Zr3SnH [Pm-3m] by r2SCAN meta-GGA -> formation energy -0.50 eV/atom